Simulation summary

PBEsol on HSE06 geometries gives a nearest-neighbor Y_{Al}–V_{Al} pair in α-Al2O3 (charge 0, spin 1/2, about C1 symmetry, nucleus: Al with 6 O at 1.86 to 1.94 Å, 1.89 Å from the atom with the most spin) (remark: a lower, rearranged state exists) an e²qQ/h of ²⁷Al of -2.90 MHz and a ∫(ρ↑ − ρ↓) dV over the atom's Voronoi cell of -0.003 electrons.